Calculated properties

According to DFT (r2SCAN), YPt<sub>3</sub>Si (space group P4mm) has a density of states at the Fermi level with spin-orbit coupling of 0.46 per eV per atom and an E<sub>coh</sub> with spin-orbit coupling of 5.97 eV atom⁻¹. According to DFT (r2SCAN), DyPt4In (space group F-43m, cubic) has a density of states at the Fermi level with spin-orbit coupling of 0.54 per eV per atom. At the r²SCAN+rVV10 level, ordered Hf<sub>0.75</sub>Ti<sub>0.25</sub>Te<sub>2</sub> (space group R-3m) shows a density of states at the Fermi level with spin-orbit coupling of 0.29 per eV per atom. At the DFT (r2SCAN) level, Y<sub>5</sub>Ga<sub>2</sub>Sn<sub>2</sub> (space group Cmce) shows a density of states at the Fermi level with spin-orbit coupling of 0.49 per eV per atom. According to r²SCAN+rVV10, TaTe2 (space group Fmm2) has a density of states at the Fermi level with spin-orbit coupling of 0.30 per eV per atom. According to DFT (r2SCAN), Nb<sub>2</sub>RuIr<sub>3</sub> (space group Cmmm) has a density of states at the Fermi level with spin-orbit coupling of 0.42 per eV per atom and an E<sub>coh</sub> with spin-orbit coupling of 6.92 eV atom⁻¹. According to DFT (r2SCAN), ordered VW<sub>0.8</sub>Mo<sub>0.2</sub> (space group P4/mmm) has a density of states at the Fermi level with spin-orbit coupling of 0.79 per eV per atom. According to DFT (r2SCAN), Sr2Ir (space group Fm-3m) has a density of states at the Fermi level with spin-orbit coupling of 1.07 per eV per atom. According to DFT (r2SCAN), RuPdZnSn (space group Pmmm) has a density of states at the Fermi level with spin-orbit coupling of 0.38 per eV per atom. According to DFT (r2SCAN), Hf<sub>4</sub>CuAlN<sub>2</sub> (space group P-6m2) has a density of states at the Fermi level with spin-orbit coupling of 0.42 per eV per atom and an E<sub>coh</sub> with spin-orbit coupling of 6.19 eV atom⁻¹. At the r²SCAN+rVV10 level, MnTi<sub>2</sub>Te<sub>6</sub> (space group C2/m) shows a density of states at the Fermi level with spin-orbit coupling of 0.35 per eV per atom. At the DFT (r2SCAN) level, TaPtCu4 (space group F-43m) shows a density of states at the Fermi level with spin-orbit coupling of 0.57 per eV per atom and an E<sub>coh</sub> with spin-orbit coupling of 4.90 eV atom⁻¹. According to DFT (r2SCAN), MnNi<sub>6</sub>Sn (space group P-6m2) has a density of states at the Fermi level with spin-orbit coupling of 0.87 per eV per atom. According to r²SCAN+rVV10, CaMo<sub>6</sub>Te<sub>6</sub> (space group P-6) has a density of states at the Fermi level with spin-orbit coupling of 0.15 per eV per atom. At the DFT (r2SCAN) level, Ca6AuGa5 (space group Cmmm) shows a density of states at the Fermi level with spin-orbit coupling of 0.49 per eV per atom. According to DFT (r2SCAN), RbPtIrO<sub>6</sub> (space group P312) has a density of states at the Fermi level with spin-orbit coupling of 0.07 per eV per atom and an E<sub>coh</sub> with spin-orbit coupling of 4.13 eV atom⁻¹. At the DFT (r2SCAN) level, V<sub>3</sub>W<sub>3</sub>Mo<sub>2</sub> (space group Immm) shows a density of states at the Fermi level with spin-orbit coupling of 0.49 per eV per atom. According to DFT (r2SCAN), Pt2CdZn (space group P4/mmm) has a density of states at the Fermi level with spin-orbit coupling of 0.22 per eV per atom. At the DFT (r2SCAN) level, Mg<sub>2</sub>CuAgBi<sub>2</sub> (space group Pm) shows a density of states at the Fermi level with spin-orbit coupling of 0.18 per eV per atom. At the DFT (r2SCAN) level, La<sub>4</sub>Au<sub>2</sub>In<sub>5</sub> (space group P2/m) shows a density of states at the Fermi level with spin-orbit coupling of 0.72 per eV per atom. At the DFT (r2SCAN) level, YRuPtSi<sub>2</sub> (space group I-4m2) shows a density of states at the Fermi level with spin-orbit coupling of 0.39 per eV per atom and an E<sub>coh</sub> with spin-orbit coupling of 6.01 eV atom⁻¹. At the DFT (r2SCAN) level, Zr<sub>2</sub>IrPd (space group Amm2) shows a density of states at the Fermi level with spin-orbit coupling of 0.79 per eV per atom. At the DFT (r2SCAN) level, ThIr5 (space group P6/mmm) shows a density of states at the Fermi level with spin-orbit coupling of 1.12 per eV per atom. At the DFT (r2SCAN) level, Y5Ir2In4 (space group Pbam) shows a density of states at the Fermi level with spin-orbit coupling of 0.54 per eV per atom. At the DFT (r2SCAN) level, CaAu<sub>6</sub>Al (space group P4/mmm) shows a density of states at the Fermi level with spin-orbit coupling of 0.40 per eV per atom. According to DFT (r2SCAN), Fe4NiIr (space group P21/m) has a density of states at the Fermi level with spin-orbit coupling of 0.68 per eV per atom and an E<sub>coh</sub> with spin-orbit coupling of 4.95 eV atom⁻¹. At the DFT (r2SCAN) level, Rh<sub>2</sub>PtIn<sub>3</sub> (space group P-3m1) shows a density of states at the Fermi level with spin-orbit coupling of 0.52 per eV per atom. According to DFT (r2SCAN), Nb<sub>2</sub>NiPt<sub>9</sub> (space group P4/mmm) has a density of states at the Fermi level with spin-orbit coupling of 0.49 per eV per atom and an E<sub>coh</sub> with spin-orbit coupling of 5.80 eV atom⁻¹. At the r²SCAN+rVV10 level, Tl<sub>2</sub>CuS<sub>6</sub> (space group C2/c) shows a density of states at the Fermi level with spin-orbit coupling of 0.32 per eV per atom. At the DFT (r2SCAN) level, Ca<sub>5</sub>Rh<sub>2</sub>Au<sub>2</sub> (space group Cmce) shows a density of states at the Fermi level with spin-orbit coupling of 0.46 per eV per atom. At the DFT (r2SCAN) level, Pd<sub>5</sub>Pt<sub>6</sub>Zn (space group Immm) shows a density of states at the Fermi level with spin-orbit coupling of 1.41 per eV per atom. At the DFT (r2SCAN) level, Ca<sub>2</sub>MnIr<sub>3</sub>Si<sub>4</sub> (space group P-4m2) shows a density of states at the Fermi level with spin-orbit coupling of 0.45 per eV per atom and an E<sub>coh</sub> with spin-orbit coupling of 5.33 eV atom⁻¹.